Computed values

TaTiGaO6 in #102 by r²SCANh (remark: without LO-TO splitting) => highest-frequency Γ mode without LO–TO splitting 865 cm^-1
LaCoSi2 in Cmcm by r²SCAN, from the Fermi surface => average plasma frequency ωp 4.12 eV